Computed values

* CaO₆W₂ (C2/m, #12): DFT (r2SCAN) site-averaged W spin moment (incl. induced contributions) 0.99 Bohr magnetons